RuSi (space group Pm-3m), Br at an interstitial site, HBr and H2 partial pressures of 1 bar each, compound formation neglected
functional: DFT (r2SCAN)
remark: not checked against measurements; the small cell strains the interstitial, raising its energy
base-10 logarithm of the solid solubility of bromine at 100 °C in atoms per matrix atom: -159.8
base-10 logarithm of the solid solubility of bromine at 400 °C in atoms per matrix atom: -90.8
base-10 logarithm of the solid solubility of bromine at 800 °C in atoms per matrix atom: -58.4

Al2Pt (space group Fm-3m), Br at an interstitial site, Br on the Pt site with the host atom pushed off it, p(Br2) = 1 bar, assuming no compound formation
functional: PBEsol on rescaled r2SCAN geometries
remark: not checked against measurements; the lowest interstitial has a host atom off its site, which may take a high barrier to reach; in the undisturbed crystal it would dissolve less, bind to vacancies much more strongly and perhaps move faster
base-10 logarithm of the solid solubility of bromine at 100 °C in atoms per matrix atom: -15.2
base-10 logarithm of the solid solubility of bromine at 400 °C in atoms per matrix atom: -10.1
base-10 logarithm of the solid solubility of bromine at 800 °C in atoms per matrix atom: -7.6

IrAl (space group Pm-3m), interstitial Br, under 1 bar of Br2, if no compound forms
functional: RPBE on rescaled r2SCAN geometries
remark: not checked against measurements; the real crystal is probably full of vacancies, unlike this ideal one; the small cell strains the interstitial, raising its energy
base-10 logarithm of the solid solubility of bromine at 100 °C in atoms per matrix atom: -142.4
base-10 logarithm of the solid solubility of bromine at 400 °C in atoms per matrix atom: -80.8
base-10 logarithm of the solid solubility of bromine at 800 °C in atoms per matrix atom: -52.2

ScAl3 (space group Pm-3m), Br at an interstitial site, Br_Al plus the kicked-out Al atom, p_HBr = p_H2 = 1 bar, competing compounds not considered
functional: r2SCAN+rVV10 on rescaled r2SCAN geometries
remark: not checked against measurements
base-10 logarithm of the solid solubility of bromine at 100 °C in atoms per matrix atom: -67.1
base-10 logarithm of the solid solubility of bromine at 400 °C in atoms per matrix atom: -39.1
base-10 logarithm of the solid solubility of bromine at 800 °C in atoms per matrix atom: -26.0